With r2SCAN, we obtain for a neutral vacancy on the Zn sublattice (V_Zn) in monoclinic BeZnSi2As4 (space group Pc) a change of the net moment by a vacancy of 0.00 μB.
With r2SCAN, we obtain for a neutral vacancy on the O sublattice (V_O) in cubic KBaHfWO6 (space group F-43m) a change of the net moment by a vacancy of 0.13 μB.
With r2SCAN+rVV10, we obtain for a neutral vacancy on the Bi sublattice (V_Bi) in trigonal Bi2Te3 (space group P-3m1) a change of the net moment by a vacancy of 1.7 μB.
With r2SCAN, we obtain for a neutral vacancy on the Cu sublattice (V_Cu) in tetragonal Hf3Pt2CuIn2Sb (space group I-4m2) a change of the net moment by a vacancy of 0.00 μB.
Calculations on a neutral vacancy on the K sublattice (V_K) in cubic ordered Cs0.5K0.5Si (space group P23) with r2SCAN yield a change of the net moment by a vacancy of 1 μB.
Calculations on a neutral Se vacancy in Ca3AgAlAs2Se2 (space group Cc) with HSE06 yield a change of the net moment by a vacancy of 0.00 μB.
Calculations on a neutral vacancy on the S sublattice (V_S) in triclinic CaMo3S4 (space group P-1) with r2SCAN+rVV10 yield a change of the net moment by a vacancy of 0.00 μB.
With r2SCAN, we obtain for a neutral Ga vacancy in Hf5RhGa2 (space group I4/mcm) a change of the net moment by a vacancy of 2.29 μB.
With r2SCAN, we obtain for a neutral vacancy on the O sublattice (V_O) in hexagonal BaZrGe3O9 (space group P-6c2) a change of the net moment by a vacancy of 0.00 μB.
Calculations on a neutral vacancy on the Cu sublattice (V_Cu) in tetragonal Ag22Cu8TiTa8MoTe40 (space group P-4) with r2SCAN yield a change of the net moment by a vacancy of 0.00 μB.
Calculations on a neutral vacancy on the Si sublattice (V_Si) in β-Si3N4 (space group P63/m) with r2SCAN yield a change of the net moment by a vacancy of 0.00 μB.
With r2SCAN, we obtain for a neutral Bi vacancy in NaBiS2 (space group I41/amd) a change of the net moment by a vacancy of 0.74 μB.
Calculations on a neutral vacancy on the O sublattice (V_O) in tetragonal ordered Mg0.5Zn0.5O (space group I41/amd) with HSE06 yield a change of the net moment by a vacancy of 0.00 μB.
Calculations on a neutral S vacancy in ZnSnS2 (space group Pnma) with HSE06+D3 yield a change of the net moment by a vacancy of 0.00 μB.
With r2SCAN, we obtain for a neutral vacancy on the O sublattice (v_O) in tetragonal AlGe3V8O16 (space group P-4m2) a change of the net moment by a vacancy of 0.27 μB.
Calculations on a neutral vacancy on the O sublattice (V_O) in rhombohedral Zn3Al3O8 (space group R-3m) with r2SCAN yield a change of the net moment by a vacancy of -2.04 μB.
With r2SCAN, we obtain for a neutral vacancy on the O sublattice (V_O) in triclinic Gd3AuO6 (space group P-1) a change of the net moment by a vacancy of 0.00 μB.
Calculations on a neutral vacancy on the O sublattice (V_O) in triclinic BiTi3O6 (space group P-1) with r2SCAN yield a change of the net moment by a vacancy of 0.00 μB.
Calculations on a neutral vacancy on the O sublattice (V_O) in orthorhombic HgCd3Ta4O14 (space group Pmna) with HSE06 yield a change of the net moment by a vacancy of 0.00 μB.
Calculations on a neutral vacancy on the Te sublattice (V_Te) in monoclinic Ba4Sr4Bi3SbTe2 (space group C2) with r2SCAN+rVV10 yield a change of the net moment by a vacancy of 0.00 μB.
With r2SCAN+rVV10, we obtain for a neutral vacancy on the In sublattice (V_In) in tetragonal MgHgIn4Se8 (space group P-4) a change of the net moment by a vacancy of 1 μB.
Calculations on a neutral vacancy on the Ni sublattice (V_Ni) in triclinic CoNi7Si8 (space group P-1) with r2SCAN yield a change of the net moment by a vacancy of 0.00 μB.
With r2SCAN, we obtain for a neutral vacancy on the Mg sublattice (V_Mg) in monoclinic Li2MgAl2S5 (space group P21) a change of the net moment by a vacancy of 2 μB.
Calculations on a neutral vacancy on the O sublattice (V_O) in orthorhombic PtSn3O8 (space group Pmn21) with r2SCAN+rVV10 yield a change of the net moment by a vacancy of 0.00 μB.